{"formula": "monoclinic Ba2ThRuO6", "sg": "C2/m, no. 12", "xc": "r²SCAN", "electron density-of-states effective mass [m_0]": 9.6, "300 K effective density of conduction-band states NC [cm^-3]": 7.5e+20, "spacing of the two lowest conduction bands in the spin channel of the CBM [eV]": 0.00, "hole mass [m_0]": 2.5, "density of states effective mass of holes [m_0]": 3.2, "effective DOS Nv (T = 300 K) [cm^-3]": 1.4e+20}
{"formula": "triclinic MnTaO3F", "sg": "P-1, no. 2", "xc": "r²SCAN+U", "electron density-of-states effective mass [m_0]": 4.8, "300 K effective density of conduction-band states NC [cm^-3]": 2.6e+20, "spacing of the two lowest conduction bands in the spin channel of the CBM [eV]": 0.10, "hole mass [m_0]": 7.7, "density of states effective mass of holes [m_0]": 8.1, "effective DOS Nv (T = 300 K) [cm^-3]": 5.8e+20}
{"formula": "tetragonal FrRb2Ga9", "sg": "I-4m2, no. 119", "xc": "r²SCAN", "electron density-of-states effective mass [m_0]": 1.1, "300 K effective density of conduction-band states NC [cm^-3]": 3e+19, "energy difference between the first and second conduction bands [eV]": 0.51, "hole mass [m_0]": 0.25, "density of states effective mass of holes [m_0]": 2.3, "effective DOS Nv (T = 300 K) [cm^-3]": 8.9e+19}
{"formula": "monoclinic SrEu(OH)2Br2", "sg": "Cm, no. 8", "xc": "r²SCAN", "electron density-of-states effective mass [m_0]": 0.23, "300 K effective density of conduction-band states NC [cm^-3]": 2.8e+18, "spacing of the two lowest conduction bands in the spin channel of the CBM [eV]": 1.22, "opposite-spin CB edge relative to the overall CB minimum [eV]": 0.23, "density of states effective mass of holes [m_0]": 32, "effective DOS Nv (T = 300 K) [cm^-3]": 4.6e+21}
{"formula": "monoclinic ScAm2NbO6", "sg": "P21/c, no. 14", "xc": "r²SCAN", "electron density-of-states effective mass [m_0]": 1.2, "300 K effective density of conduction-band states NC [cm^-3]": 3.4e+19, "spacing of the two lowest conduction bands in the spin channel of the CBM [eV]": 0.04, "hole mass [m_0]": 9.3, "density of states effective mass of holes [m_0]": 11, "effective DOS Nv (T = 300 K) [cm^-3]": 8.7e+20}
{"formula": "cubic LiAgTe", "sg": "F-43m, no. 216", "xc": "r²SCAN", "electron density-of-states effective mass [m_0]": 0.14, "300 K effective density of conduction-band states NC [cm^-3]": 1.3e+18, "energy difference between the first and second conduction bands [eV]": 2.61, "hole mass [m_0]": 0.49, "density of states effective mass of holes [m_0]": 1.5, "effective DOS Nv (T = 300 K) [cm^-3]": 4.6e+19}
{"formula": "CuZrF6·4H2O", "sg": "P21/c", "xc": "r²SCAN+rVV10", "electron density-of-states effective mass [m_0]": 24, "300 K effective density of conduction-band states NC [cm^-3]": 3e+21, "spacing of the two lowest conduction bands in the spin channel of the CBM [eV]": 0.00, "opposite-spin CB edge relative to the overall CB minimum [eV]": 2.80, "hole mass [m_0]": 5.2, "density of states effective mass of holes [m_0]": 9.4}
{"formula": "MgPaPuO6", "sg": "P-31c", "xc": "r²SCAN", "electron density-of-states effective mass [m_0]": 37, "300 K effective density of conduction-band states NC [cm^-3]": 5.7e+21, "spacing of the two lowest conduction bands in the spin channel of the CBM [eV]": 0.00, "opposite-spin CB edge relative to the overall CB minimum [eV]": 0.36, "hole mass [m_0]": 4.5, "density of states effective mass of holes [m_0]": 4.0}
{"formula": "orthorhombic Rb3Ca2H4F3", "sg": "Immm, no. 71", "xc": "r²SCAN", "electron density-of-states effective mass [m_0]": 1.8, "300 K effective density of conduction-band states NC [cm^-3]": 6e+19, "energy difference between the first and second conduction bands [eV]": 0.10, "hole mass [m_0]": 4.3, "density of states effective mass of holes [m_0]": 8.0, "effective DOS Nv (T = 300 K) [cm^-3]": 5.7e+20}
{"formula": "TeSe", "sg": "P1", "xc": "r²SCAN+rVV10", "electron density-of-states effective mass [m_0]": 0.22, "300 K effective density of conduction-band states NC [cm^-3]": 2.6e+18, "energy difference between the first and second conduction bands [eV]": 1.41, "hole mass [m_0]": 0.29, "density of states effective mass of holes [m_0]": 1.5, "effective DOS Nv (T = 300 K) [cm^-3]": 4.6e+19}
{"formula": "monoclinic Sr2ScMoO6", "sg": "P21/c, no. 14", "xc": "r²SCAN+U", "electron density-of-states effective mass [m_0]": 1.2, "300 K effective density of conduction-band states NC [cm^-3]": 3.3e+19, "spacing of the two lowest conduction bands in the spin channel of the CBM [eV]": 0.00, "opposite-spin CB edge relative to the overall CB minimum [eV]": 0.53, "hole mass [m_0]": 3.5, "density of states effective mass of holes [m_0]": 4.5}
{"formula": "orthorhombic TlMnPuSe3", "sg": "Cmcm, no. 63", "xc": "r²SCAN+rVV10", "electron density-of-states effective mass [m_0]": 9.9, "300 K effective density of conduction-band states NC [cm^-3]": 7.8e+20, "spacing of the two lowest conduction bands in the spin channel of the CBM [eV]": 0.00, "hole mass [m_0]": 7.6, "density of states effective mass of holes [m_0]": 8.6, "effective DOS Nv (T = 300 K) [cm^-3]": 6.3e+20}
{"formula": "Rb4Y3PuSe8", "sg": "R-3m", "xc": "r²SCAN+rVV10", "electron density-of-states effective mass [m_0]": 7.0, "300 K effective density of conduction-band states NC [cm^-3]": 4.7e+20, "spacing of the two lowest conduction bands in the spin channel of the CBM [eV]": 0.02, "opposite-spin CB edge relative to the overall CB minimum [eV]": 0.55, "hole mass [m_0]": 12, "density of states effective mass of holes [m_0]": 3.5}
{"formula": "triclinic Se2S", "sg": "P1, no. 1", "xc": "r²SCAN+rVV10", "electron density-of-states effective mass [m_0]": 2.8, "300 K effective density of conduction-band states NC [cm^-3]": 1.2e+20, "energy difference between the first and second conduction bands [eV]": 0.25, "hole mass [m_0]": 0.91, "density of states effective mass of holes [m_0]": 1.7, "effective DOS Nv (T = 300 K) [cm^-3]": 5.5e+19}
{"formula": "cubic Na6MgH8", "sg": "Fm-3m, no. 225", "xc": "r²SCAN", "electron density-of-states effective mass [m_0]": 1.2, "300 K effective density of conduction-band states NC [cm^-3]": 3.1e+19, "energy difference between the first and second conduction bands [eV]": 0.41, "hole mass [m_0]": 1.9, "density of states effective mass of holes [m_0]": 4.1, "effective DOS Nv (T = 300 K) [cm^-3]": 2.1e+20}
{"formula": "trigonal RaSr2Po3", "sg": "P-3m1, no. 164", "xc": "r²SCAN+rVV10", "electron density-of-states effective mass [m_0]": 0.92, "300 K effective density of conduction-band states NC [cm^-3]": 2.2e+19, "energy difference between the first and second conduction bands [eV]": 1.22, "hole mass [m_0]": 0.62, "density of states effective mass of holes [m_0]": 0.73, "effective DOS Nv (T = 300 K) [cm^-3]": 1.6e+19}
{"formula": "trigonal CsRbSn2Bi2", "sg": "P3m1, no. 156", "xc": "r²SCAN+rVV10", "electron density-of-states effective mass [m_0]": 0.37, "300 K effective density of conduction-band states NC [cm^-3]": 5.6e+18, "energy difference between the first and second conduction bands [eV]": 0.30, "hole mass [m_0]": 0.19, "density of states effective mass of holes [m_0]": 0.65, "effective DOS Nv (T = 300 K) [cm^-3]": 1.3e+19}
{"formula": "rhombohedral Na3Ag3NiF8", "sg": "R-3m, no. 166", "xc": "r²SCAN+U", "electron density-of-states effective mass [m_0]": 0.48, "300 K effective density of conduction-band states NC [cm^-3]": 8.4e+18, "spacing of the two lowest conduction bands in the spin channel of the CBM [eV]": 2.33, "opposite-spin CB edge relative to the overall CB minimum [eV]": 0.02, "hole mass [m_0]": 11, "density of states effective mass of holes [m_0]": 9.1}
{"formula": "Rb3TiCl6", "sg": "C2/c", "xc": "r²SCAN+U+rVV10", "electron density-of-states effective mass [m_0]": 8.7, "300 K effective density of conduction-band states NC [cm^-3]": 6.4e+20, "spacing of the two lowest conduction bands in the spin channel of the CBM [eV]": 0.00, "opposite-spin CB edge relative to the overall CB minimum [eV]": 0.61, "hole mass [m_0]": 25, "density of states effective mass of holes [m_0]": 7.9}
{"formula": "hexagonal RaSr2Y6O12", "sg": "P-6, no. 174", "xc": "r²SCAN", "electron density-of-states effective mass [m_0]": 1.1, "300 K effective density of conduction-band states NC [cm^-3]": 2.9e+19, "energy difference between the first and second conduction bands [eV]": 1.10, "hole mass [m_0]": 7.7, "density of states effective mass of holes [m_0]": 13, "effective DOS Nv (T = 300 K) [cm^-3]": 1.1e+21}
{"formula": "hexagonal PbAt2", "sg": "P63mc, no. 186", "xc": "r²SCAN+rVV10", "electron density-of-states effective mass [m_0]": 0.26, "300 K effective density of conduction-band states NC [cm^-3]": 3.3e+18, "energy difference between the first and second conduction bands [eV]": 0.33, "hole mass [m_0]": 0.69, "density of states effective mass of holes [m_0]": 0.65, "effective DOS Nv (T = 300 K) [cm^-3]": 1.3e+19}
{"formula": "orthorhombic MgCd3O4", "sg": "Pmmm, no. 47", "xc": "r²SCAN", "electron density-of-states effective mass [m_0]": 0.19, "300 K effective density of conduction-band states NC [cm^-3]": 2.1e+18, "energy difference between the first and second conduction bands [eV]": 3.93, "hole mass [m_0]": 0.88, "density of states effective mass of holes [m_0]": 2.0, "effective DOS Nv (T = 300 K) [cm^-3]": 7.3e+19}
{"formula": "Ca4TiSn3Si4O20", "sg": "P-1", "xc": "r²SCAN", "electron density-of-states effective mass [m_0]": 19, "300 K effective density of conduction-band states NC [cm^-3]": 2.1e+21, "energy difference between the first and second conduction bands [eV]": 0.27, "hole mass [m_0]": 4.9, "density of states effective mass of holes [m_0]": 9.2, "effective DOS Nv (T = 300 K) [cm^-3]": 7e+20}
{"formula": "monoclinic Sr2CeCrO6", "sg": "P21/c, no. 14", "xc": "r²SCAN+U", "electron density-of-states effective mass [m_0]": 9.3, "300 K effective density of conduction-band states NC [cm^-3]": 7.2e+20, "spacing of the two lowest conduction bands in the spin channel of the CBM [eV]": 0.00, "opposite-spin CB edge relative to the overall CB minimum [eV]": 1.14, "hole mass [m_0]": 3.0, "density of states effective mass of holes [m_0]": 4.5}
{"formula": "orthorhombic Gd3AlO6", "sg": "Cmc21, no. 36", "xc": "r²SCAN", "electron density-of-states effective mass [m_0]": 2.2, "300 K effective density of conduction-band states NC [cm^-3]": 8.2e+19, "spacing of the two lowest conduction bands in the spin channel of the CBM [eV]": 0.19, "hole mass [m_0]": 2.2, "density of states effective mass of holes [m_0]": 3.3, "effective DOS Nv (T = 300 K) [cm^-3]": 1.5e+20}
{"formula": "trigonal Er2SiAt2", "sg": "P-3m1, no. 164", "xc": "r²SCAN+rVV10", "electron density-of-states effective mass [m_0]": 1.2, "300 K effective density of conduction-band states NC [cm^-3]": 3.2e+19, "energy difference between the first and second conduction bands [eV]": 2.67, "hole mass [m_0]": 0.69, "density of states effective mass of holes [m_0]": 1.4, "effective DOS Nv (T = 300 K) [cm^-3]": 4.1e+19}
{"formula": "orthorhombic Ba2Ge", "sg": "Pnma, no. 62", "xc": "r²SCAN", "electron density-of-states effective mass [m_0]": 0.34, "300 K effective density of conduction-band states NC [cm^-3]": 4.9e+18, "energy difference between the first and second conduction bands [eV]": 0.57, "hole mass [m_0]": 0.47, "density of states effective mass of holes [m_0]": 0.68, "effective DOS Nv (T = 300 K) [cm^-3]": 1.4e+19}
{"formula": "orthorhombic Tl3IBr2", "sg": "Immm, no. 71", "xc": "r²SCAN+rVV10", "electron density-of-states effective mass [m_0]": 0.78, "300 K effective density of conduction-band states NC [cm^-3]": 1.7e+19, "energy difference between the first and second conduction bands [eV]": 0.95, "hole mass [m_0]": 0.42, "density of states effective mass of holes [m_0]": 0.75, "effective DOS Nv (T = 300 K) [cm^-3]": 1.6e+19}
{"formula": "monoclinic Cs3KV2Br9", "sg": "C2/m, no. 12", "xc": "r²SCAN+U+rVV10", "electron density-of-states effective mass [m_0]": 11, "300 K effective density of conduction-band states NC [cm^-3]": 8.8e+20, "spacing of the two lowest conduction bands in the spin channel of the CBM [eV]": 1.88, "hole mass [m_0]": 15, "density of states effective mass of holes [m_0]": 7.4, "effective DOS Nv (T = 300 K) [cm^-3]": 5.1e+20}
{"formula": "rhombohedral SrCd2UO6", "sg": "R3, no. 146", "xc": "r²SCAN", "electron density-of-states effective mass [m_0]": 37, "300 K effective density of conduction-band states NC [cm^-3]": 5.5e+21, "energy difference between the first and second conduction bands [eV]": 0.58, "hole mass [m_0]": 6.1, "density of states effective mass of holes [m_0]": 12, "effective DOS Nv (T = 300 K) [cm^-3]": 9.8e+20}
{"formula": "orthorhombic Mg2(SeO3)F2", "sg": "Pnma, no. 62", "xc": "r²SCAN", "electron density-of-states effective mass [m_0]": 4.8, "300 K effective density of conduction-band states NC [cm^-3]": 2.7e+20, "energy difference between the first and second conduction bands [eV]": 0.00, "hole mass [m_0]": 5.3, "density of states effective mass of holes [m_0]": 8.9, "effective DOS Nv (T = 300 K) [cm^-3]": 6.7e+20}
{"formula": "Rb2Li2ZrS4", "sg": "C2/m", "xc": "r²SCAN", "electron density-of-states effective mass [m_0]": 1.8, "300 K effective density of conduction-band states NC [cm^-3]": 5.9e+19, "energy difference between the first and second conduction bands [eV]": 1.21, "hole mass [m_0]": 1.0, "density of states effective mass of holes [m_0]": 2.3, "effective DOS Nv (T = 300 K) [cm^-3]": 8.5e+19}